Calculated properties

clean tungsten (110) surface, reaction SiH(NMe2)3 → Si(NMe2)3* + H* (SiH(NMe2)3 = tris(dimethylamino)silane) at a full inhibitor layer of aniline (bound by aniline → C6H6N* + ½ H2; 2.7 per nm²), less one molecule per cell,, slab cell with a surface area of 1.48 nm²; r2SCAN+rVV10 (remark: not checked against measurements); TS energy relative to separated reactants -0.64 eV; activation energy Ea referenced to the adsorbed state 0.47 eV; reaction energy from the separated reactants to the adsorbed products -1.05 eV
clean copper (111) surface, reaction HfCl4 → HfCl3* + Cl* at a full inhibitor layer of benzoic acid (bound by PhCOOH → C7H5O2* + ½ H2; 5.4 per nm²), slab cell with a surface area of 1.48 nm²; rev-vdW-DF2//r2SCAN+rVV10 (remark: not checked against measurements; an inhibitor lifts off the surface, over an unknown barrier; includes a rearrangement of the surface; the inhibitors move aside, over an unknown barrier; the top may be a constrained point on the way into the layer); TS energy relative to separated reactants 1.60 eV; ΔETS, inhibited minus uninhibited surface, each at its best site 2.24 eV